First-principles data

TaNbPt (Fmmm), on the lattice of TaNbNi / r2SCAN-L / DOS within ~0.2 eV of EF 0.812 states/eV per atom